an O vacancy near the interface of monoclinic HfO2(001) on amorphous SiO2, 1.7 Å into the monoclinic HfO2 from interface 2, at a site bonded to 3 Hf by DFT-HSE06 (remark: one site in one model; a metastable level; this method missed its lab check) -> optical charge-transition level (-1 → 0) above EV of m-HfO2 4.64 eV, reorganization energy in the final charge state, q = -1 → 0 0.94 eV, mass-weighted displacement ΔQ between charge states 0 and -1 3.0 amu^½ Å